Computed values

crystal; symmetry; functional; calculated band gap [eV]
IrPt2; No. 164; HSE06 hybrid DFT; 0.00
sinoite (Si2N2O); -; PBEsol+D3; 5.22